Computed values

We ran rev-vdW-DF2 on the reaction Ir(acac)2* + O* → Ir(acac)* + CH3C(O)2CHC(CH3)O* on Ir(211) (acac: acetylacetonate) (remark: the barrier may be far too high, as the path may not begin at the reactant's lowest pose) and found that its Ir-O distance in the transition state (breaking bond) is 2.36 Å, its C-O distance in the transition state (forming bond) is 1.97 Å, its magnitude of the transition state's imaginary frequency (rigid slab) is 203 cm-1, its net Bader charge on the adsorbate in the transition state is -1.31 e and its zero-point correction to the forward barrier is -0.04 eV.